Computed values

Calculations on C_{O}–Sr_{Zr} in m-ZrO2 (charge -1, spin 1/2, on the O site with 3 Zr at a mean 2.09 Å, about C1 symmetry, nucleus: Zr with 7 O at 2.05 to 2.27 Å, 3.13 Å from the atom with the most spin) with DD-PBE0 on HSE06 geometries (remark: the isotropic part lacks core polarization) yield an axial hyperfine parameter b of ⁹¹Zr (defined by A∥ = a + 2b) of -2.08 MHz. Calculations on polar orthorhombic HfO2 (space group Pca2_1) with 6.25% of the cations replaced by Sr and 12.5% by Ta (zero pressure, single Hf26Ta4Sr2O64 SQS realization, uniform (no nucleation or domain walls) switching through the tetragonal phase) with r²SCAN+rVV10 (remark: not checked against measurements) yield a polarization switching barrier of 60.6 meV per formula unit, a ΔE(reversed − initial), same dopant site occupancy of -17.1 meV per formula unit and a half the switched polarization along c of 50.9 μC/cm². With r²SCAN molecular dynamics, we obtain for the recoil ejection of HfS from the surface of reconstructed bare monoclinic HfO2(001) with O then replaced by S at 8.5 per nm² (one trajectory at a recoil energy of 15.58 eV, collective outward-normal kick to HfS including bridging ligands, 2 Hf-O, 3 Hf-S and 1 S-Hf surface bonds, Hf 1.38 Å below the highest atom, 1.06 nm² cell, 0 K, departing species defined as the kicked atoms and any ligands hanging on them, excluding any that split off) a vertical rise of the escaping fragment at 14.91 fs of 0.55 Å, a vertical rise of the escaping fragment at 30.39 fs of 1.07 Å, a vertical rise of the escaping fragment at 47 fs of 1.58 Å, a vertical rise of the escaping fragment at 61.85 fs of 2.01 Å, a vertical rise of the escaping fragment at 82.85 fs of 2.55 Å and a vertical rise of the escaping fragment at 103.84 fs of 3.04 Å. With PBEsol on rescaled r²SCAN geometries, we obtain for the V_Al–P complex in AlTi2C (space group P6_3/mmc) (P coordinated by 6 Ti and 6 Al, vacancy formation energy included, P referenced to P2 gas and removed Al to elemental Al) (remark: not checked against measurements) a dissolution energy neglecting zero-point vibrations of -2.05 eV and a solution energy including r2SCAN zero-point energy of -2.04 eV. With harmonic transition-state theory on rev-vdW-DF2, we obtain for CH2CHCH* + O* -> CHCHCH* + OH* on Ir (100) (remark: this method missed its lab check on barriers) a log10 k_fwd (s⁻¹ per site, unit coverages) at 200 °C of 2.5, a log10 k_fwd (s⁻¹ per site, unit coverages) at 300 °C of 4.3, a log10 k_fwd (s⁻¹ per site, unit coverages) at 400 °C of 5.7 and a log10 k_b (s⁻¹ per site, unit coverages) at 300 °C of -0.4. Calculations on Hf_{Ga}–Li_{Ga} in monoclinic Ga2O3 (most favourable atomic arrangement for each defect charge) with DD-r²SCAN (remark: the supercell may bias an open shell's anisotropy; not checked against measurements) yield a min eig(P_ij), elastic dipole tensor, q = +1, E_F − E_VBM = 0 (positive for expansion) of 11.2 eV, an intermediate principal value of the elastic dipole tensor (positive = expansive) for charge state +1, Fermi level at the VBM of 12.5 eV and an elastic dipole tensor, max. principal value (q = +1, E_F at VBM, > 0 for expansion) of 13.9 eV. With PBEsol on rescaled r²SCAN geometries, we obtain for one additional O atom incorporated in an amorphous Ti35Si22N43 matrix (averaged over cells, excluding ZPE) (remark: not checked against measurements; a most stable site has a host atom moved to another place, and a lower one may have been missed; a site's energy may be too low, if the glass itself settled; a cell of the glass isn't fully settled; the settled glass's own saddles weren't calculated, which makes the barrier unsure; for H in metallic glasses such barriers are mostly above the measured ones; a learned potential made the glass) an activation energy for diffusion of 2.29 eV. With rev-vdW-DF2, we obtain for the CH3N(CH)CH3* → N(CH3)2* + CH* step on Al-terminated D0₂₃ ZrAl3(110) (remark: this method missed its lab check) an activation energy from the adsorbed reactant of 0.74 eV. With r2SCAN meta-GGA, we obtain for a Ga vacancy with added 3 H near the interface of Al2O3 on As-terminated In0.5Ga0.5As(001) (5.4 Å deep in In0.5Ga0.5As, interface 1, top As-terminated In0.5Ga0.5As(001)/Al2O3 interface) (remark: one site in one model; shallow levels aren't counted) a stable charge state for E_F from E_V to E_C in In0.5Ga0.5As of 0.00 e. Calculations on the reaction TiCl4 → TiCl3* + Cl* (dissociative adsorption) on unpassivated Co(0001) surface (surface supercell of 0.84 nm²) with RPBE//r²SCAN+rVV10 (remark: r2SCAN+rVV10 missed its lab check on barriers) yield an activation barrier relative to the adsorbed state of 0.24 eV, an apparent activation energy (TS relative to the separated reactants) of -0.14 eV and a reverse activation energy of 0.30 eV. With PBEsol on HSE06 geometries, we obtain for N_{P}–V_{P} in zinc blende InP (charge 0, spin 1/2, about C1 symmetry, nucleus: In with 3 P at 2.58 to 2.66 Å and 1 In at 3.24 Å, 4.24 Å from the atom with the most spin) (remark: this charge is never the stable one; the isotropic part lacks core polarization) an indium-115 isotropic HFC constant of 651 MHz and an anisotropic ¹¹⁵In hyperfine interaction constant b (A∥ = a + 2b) of 15.8 MHz. With ωB97X-D3(BJ), we obtain for the homogeneous gas-phase protolytic reaction between Pt(CH3O)(CH3)(CO)2 and CH3OH producing Pt(CH3O)2(CO)2 and CH4 a r(Pt–O) for the bond formed in the first product of 1.95 Å, a Mayer bond order of the new Pt-O bond in the first product of 0.74, a net atomic charge of Pt in the first product by Hirshfeld partitioning of 0.41 e, a H–C internuclear separation for the new bond in the second-listed product of 1.10 Å and a Mayer's bond order for the new hydrogen-carbon bond in the second-listed product of 1.00. Calculations on Zn on Si's site in 3C-SiC (space group F-43m) (3C polytype, charge 0, spin 1, about C3v symmetry) with r²SCAN on HSE06 geometries yield a total carbon spin population of 1.77 electrons, a total silicon spin population of 0.07 electrons and a total zinc spin population of 0.15 electrons. With optB88-vdW//rev-vdW-DF2, we obtain for the reaction Al(CH3CH(CH2)CH3)(Cp)* → Al(CH3CH(CH2)CH3)* + (Cp)* on Al/Cu-terminated η2-CuAl(001) (axes b < c < a) (remark: the same calculation in rev-vdW-DF2 missed its lab check; the top lies below the separated reactants or products) an activation energy from the adsorbed reactant of -0.03 eV. Calculations on the metal atom (of those within 4 Å) whose 1s level changes most at interstitial H (charge +1) in a-GaZnO (Ga:Zn = 1:2) with HSE06 on r²SCAN geometries (remark: such values missed their lab check; a learned potential made the glass; most sites include a lasting rearrangement of the glass) yield an average absolute value of e²qQ/h (C_Q) for ⁷¹Ga at 10 such sites occupied by gallium of 16.7 MHz, a minimum absolute ⁷¹Ga quadrupolar coupling constant C_Q among 10 sites where that atom is Ga of 9.8 MHz, a largest magnitude of the ⁷¹Ga quadrupole coupling constant C_Q over 10 sites where the metal is Ga of 37.8 MHz and a ⁷¹Ga NMR C_Q magnitude spread (1σ, 10 sites where that atom is Ga) of 8.5 MHz. Calculations on Mo_{In}–O_{i} in bixbyite In2O3 (space group Ia-3) (charge +3, on the In site with 6 O at 2.13 to 2.23 Å, atom: O with 1 O at 1.46 Å, 1 Mo at 2.01 Å and 1 In at 2.23 Å, part of the defect) with r²SCAN ΔSCF (remark: such values missed their lab check) yield an O 1s XPS chemical shift relative to the defect-free host of 3.84 eV, an initial-state O 1s binding-energy shift with respect to the pristine crystal of 3.71 eV and a final-state term of the O 1s CLS (referenced to the defect-free bulk) of 0.13 eV.